Calculated properties

Crystal  Symmetry  System  Functional  Remark  Result
wurtzite aluminium nitride  -  Zr at the Al position, charge 0, spin 1/2, about Cs symmetry, nucleus: N with 3 Al at 1.87 Å and 1 Zr at 2.22 Å, 2.22 Å from the atom with the most spin  r2SCAN on HSE06 geometries  -  quadrupolar coupling constant CQ for nitrogen-14 0.45 MHz; net unpaired spin inside the atomic Voronoi polyhedron 0.053 electrons
BN  F-43m  interstitial H next to interstitial H, charge +1, spin 1/2, about C3v symmetry, nucleus: N with 4 B at 1.51 to 1.57 Å, 3.07 Å from the atom with the most spin, mean of 3 alike  DFT-HSE06  this charge is never the stable one; the sign means little, as η is near 1  quadrupolar coupling constant CQ for nitrogen-14 0.11 MHz; nuclear quadrupole coupling asymmetry η 0.96
wurtzite gallium(III) nitride  -  Re at the Ga position, charge +3, spin 1/2, about Cs symmetry, nucleus: N with 1 Re at 1.86 Å and 3 Ga at 2.06 to 2.14 Å, 1.86 Å from the atom with the most spin  r2SCAN on HSE06 geometries  the sign means little, as η is near 1  quadrupolar coupling constant CQ for nitrogen-14 -0.47 MHz
alpha-quartz GeO2  P3121  N on O's site next to N on O's site, charge +1, spin 1/2, about C1 symmetry, nucleus: N with 1 N at 1.35 Å and 2 Ge at 1.92 to 1.96 Å, part of the defect, 1.35 Å from the atom with the most spin  r2SCAN on HSE06 geometries  -  quadrupolar coupling constant CQ for nitrogen-14 3.43 MHz; net unpaired spin inside the atomic Voronoi polyhedron 0.445 electrons